Simulation summary

Ba2HgMoO6 (Fm-3m) / LDA / G_VRH: 36.95 GPa / Young's modulus (Voigt–Reuss–Hill average): 102.0 GPa / C11: 199.7 GPa / C12: 112.5 GPa / C44: 33.10 GPa
Cr3Te2Se2 (C2/m) / PET-OMat-S (machine-learned potential) / G_VRH: 22.01 GPa / Young's modulus (Voigt–Reuss–Hill average): 56.67 GPa / ν_VRH: 0.287 / longitudinal wave velocity of the polycrystalline aggregate: 3.533 km s⁻¹ / S-wave velocity of the polycrystalline material: 1.930 km s⁻¹ / θ_D from elastic constants: 225.8 K
monoclinic ordered Sr0.5Ca0.5Bi2O4 (Cm, #8) / MACE-MPA-0+D3(BJ) (machine-learned potential) / G_VRH: 19.41 GPa / Young's modulus (Voigt–Reuss–Hill average): 48.78 GPa / ν_VRH: 0.257
trigonal PtCu5Co4 (P3m1, #156) / MACE-MPA-0 (machine-learned potential) / G_VRH: 63.47 GPa / Young's modulus (Voigt–Reuss–Hill average): 168.5 GPa / C11: 278.2 GPa / C12: 145.4 GPa / C13: 86.92 GPa / C33: 272.6 GPa
tetragonal BaNiIrSi2 (I-4m2, #119) / PET-OMat-S (machine-learned potential) / G_VRH: 35.64 GPa / Young's modulus (Voigt–Reuss–Hill average): 88.55 GPa / C11: 126.6 GPa / C12: 21.22 GPa / C13: 40.86 GPa / C33: 68.64 GPa
C24H15BiF6O8S8 (P-1) / rVV10 / G_VRH: 8.58 GPa / Young's modulus (Voigt–Reuss–Hill average): 23.11 GPa / ν_VRH: 0.347
Ti4AlPbC2 (P-6m2) / PET-OMat-S (machine-learned potential) / G_VRH: 91.09 GPa / Young's modulus (Voigt–Reuss–Hill average): 220.5 GPa / C11: 261.0 GPa / C12: 71.32 GPa / C13: 57.59 GPa / C33: 248.6 GPa
tetragonal Pd6NiAg (P4/mmm, #123) / MACE-MPA-0 (machine-learned potential) / G_VRH: 46.65 GPa / Young's modulus (Voigt–Reuss–Hill average): 125.9 GPa / C11: 170.0 GPa / C12: 125.3 GPa / C13: 123.6 GPa / C33: 173.2 GPa
tetragonal Nb4Fe2NiPtSn4 (I-4, #82) / r²SCAN / G_VRH: 75.93 GPa / Young's modulus (Voigt–Reuss–Hill average): 197.8 GPa / C11: 284.4 GPa / C12: 108.3 GPa / C13: 106.4 GPa
rhombohedral Ca4N2HBr (R-3m, #166) / r²SCAN / G_VRH: 40.45 GPa / Young's modulus (Voigt–Reuss–Hill average): 98.28 GPa / C11: 135.9 GPa / C12: 36.59 GPa / C13: 24.13 GPa
rhombohedral Hf3Ge2SiN8 (R3m, #160) / SevenNet-0 (machine-learned potential) / G_VRH: 101.0 GPa / Young's modulus (Voigt–Reuss–Hill average): 263.6 GPa / C11: 349.4 GPa / C12: 153.1 GPa / C13: 156.6 GPa / C33: 392.2 GPa
orthorhombic Li2CaAsP (Fmm2, #42), ordered, space group Fmm2 / PET-OMat-S (machine-learned potential) / G_VRH: 25.55 GPa / Young's modulus (Voigt–Reuss–Hill average): 64.95 GPa / highest zone-center phonon frequency of the computed cell: 431.6 cm^-1 / ΔE relative to the I4mm configuration: -1.496 meV atom⁻¹ / ν_VRH: 0.271 / longitudinal wave velocity of the polycrystalline aggregate: 5.278 km s⁻¹
tetragonal Dy2RePt3Si4 (P-4m2, #115) / MACE-MPA-0 (machine-learned potential) / G_VRH: 57.47 GPa / Young's modulus (Voigt–Reuss–Hill average): 154.1 GPa / C11: 236.2 GPa / C12: 111.5 GPa / C13: 134.8 GPa / C33: 220.3 GPa
monoclinic Ba5Hg (C2/m, #12) / PET-OMat-S (machine-learned potential) / G_VRH: 5.76 GPa / Young's modulus (Voigt–Reuss–Hill average): 14.50 GPa / ν_VRH: 0.258 / longitudinal wave velocity of the polycrystalline aggregate: 1.987 km s⁻¹ / S-wave velocity of the polycrystalline material: 1.134 km s⁻¹ / θ_D from elastic constants: 98.79 K
orthorhombic Fe2Ni5Pd5 (Pmm2, #25), Pmm2 ordered phase, 67% dissimilar pairs / EAM (force field) / G_VRH: 49.63 GPa / Young's modulus (Voigt–Reuss–Hill average): 134.7 GPa / relative energy taking the Pmmm atomic ordering with 67% unlike-species pairs as zero: 0.229 meV atom⁻¹ / ν_VRH: 0.357 / longitudinal wave velocity of the polycrystalline aggregate: 4.706 km s⁻¹ / S-wave velocity of the polycrystalline material: 2.220 km s⁻¹
hexagonal Nb2RuCu3 (P63/mmc, #194) / PET-OMat-S (machine-learned potential) / G_VRH: 58.95 GPa / Young's modulus (Voigt–Reuss–Hill average): 159.7 GPa / C11: 275.1 GPa / C12: 193.2 GPa / C13: 109.2 GPa / C33: 286.3 GPa